crystal; symmetry; case; method; remark; surface energy γ [J/m2]
YAu2Ga2; P4/nmm; (100) surface, 6.4 Å film; PET-MAD-S 1.6 (machine-learned potential); -; 1.19
TaMo10; C2/m; (100) surface, 16.8 Å film; r2SCAN meta-GGA; -; 3.48
GaNiV(11-20); P-6m2; film 4.1 angstroms in thickness; MACE-MPA-0 (machine-learned potential); -; 1.65
Al2CrMn(110); P4mm; film 8.2 angstroms in thickness; optB86b-vdW; doubtful: it includes the strain energy of another functional's geometry; 2.04
GeS2(010); Fdd2; film 20.7 angstroms in thickness; HSE06 hybrid DFT; -; 0.25
AgCo4Se8(001); F-43m; film 10.0 angstroms in thickness; PET-OMat-S (machine-learned potential); -; 0.29
RuSbAs; P21/c; (110) surface, 12.4 Å film; DFT (PBEsol); -; 1.66
K2CuNbS4; Fddd; (100) surface, 4.1 Å film; PET-MAD-S 1.6 (machine-learned potential); -; 1.07
Mg3Ir2RhGa3; P-62m; (10-10) surface, 12.6 Å film; MS1; doubtful: it includes the strain energy of another functional's geometry; 1.72
Cs2PdS2(010); Immm; film 11.0 angstroms in thickness; r2SCAN+SOC; -; 0.51
Ru3Ta(0001); R-3m; film 21.9 angstroms in thickness; r2SCAN meta-GGA; -; 2.39
Sc2CoSiGe; C2/m; (010) surface, 7.8 Å film; DFT-LDA; doubtful: it includes the strain energy of another functional's geometry; 2.24